Calculated properties

## Cu3AsS4 (I-42m), Cd substituting for As, 1 in 4
optB88-vdW results
D(E) averaged from about 0.4 eV below to about 0.4 eV above EF: 0.462 states/eV per atom

## orthorhombic SiS2, iron substituting for silicon, 1 in 16
HSE06 results
theoretical HOMO-LUMO gap: 0.965 eV
net μ_spin per cell: 4 μ_B
largest single-site spin moment (m_max): 3.427 μ_B

## SrRhZn (Pnma), (110) surface, 7.7 Å film
r2SCAN results
surface energy: 1.0 J/m²

## SnSrBaO4 (#63), silver substituting for strontium, 1 in 6
r2SCAN results
net μ_spin per cell: 1 μ_B
largest single-site spin moment (m_max): 0.225 μ_B

## Ru2NiAl2 (I4mm), (110) surface, 6.2 Å film
MVS results
E_vac − EF: 4.9 eV

## MoPAs (#12), (110)-oriented surface, 8.9 Å film
PET-OMat-S (machine-learned potential) results
surface energy: 1.2 J/m²

## Ga2Ti2Hf (#127), (100)-oriented surface, 7.2 Å film
SG4 results
D(E) averaged from about 0.2 eV below to about 0.2 eV above EF: 1.263 states/eV per atom

## CuMgNaF6 (#149), (11-20)-oriented surface, 7.7 Å film
r2SCAN+rVV10 results
remark: doubtful: the run may have ended in a false, metastable or unconverged electronic or spin state
surface energy: 0.9 J/m²

## Al5NiCoTi (#107)
HSE12s results
cell volume per atom: 13 A^3/atom

## MnScGe (#129), (100)-oriented surface, 9.5 Å film
HSE06 results
theoretical band gap Eg: 0.0 eV

## Ga3Ti7Hf3Sb3 (#189), neutral interstitial antimony, 32-atom cell, from the pure elements
PBEsol results
formation energy E_f: 0.0 eV

## RhLa6Sb2 (#157), lead substituting for antimony, 1 in 6
PBEsol results
unit-cell edge length a: 8.624 Å
c lattice constant: 4.132 Å
⟨dNN⟩ (dopant site, 9-fold coordination): 3.363 Å
relative change in mean atomic volume: 0.594 %

## Al2Zn4Ca (#139), neutral calcium vacancy, 28-atom cell
MS-PBEl results
D(E) averaged from about 0.4 eV below to about 0.4 eV above EF: 0.331 states/eV per atom

## Cu2USr2S5 (#12), (010)-oriented surface, 7.8 Å film
HSE06 results
remark: doubtful: it includes the strain energy of another functional's geometry
surface energy: 0.8 J/m²

## BiGaPt2Zr2 (#122), (110)-oriented surface, 6.7 Å film
MS0 results
remark: doubtful: it includes the strain energy of another functional's geometry
surface energy: 1.7 J/m²

## RuSc6Ge2 (#189), (10-10)-oriented surface, 18.7 Å film
HSE06 results
E_vac − EF: 2.9 eV